- S diffusing along the Σ7 (321) grain boundary with symmetric tilt about [-111] in face-centred cubic Cu: PBEsol (remark: the same calculation in r2SCAN missed its lab check) Em(S_Cu–V_Cu) along [-111] 1.04 eV, Em(S_Cu–V_Cu) along [1-45] 1.04 eV